formula	space group	functional	minimum distance between any two atoms [Å]
Cu2NiTi	P2_1/m, monoclinic	r2SCAN	2.411
SrPSe3	P2_1/c, monoclinic	PBEsol	2.190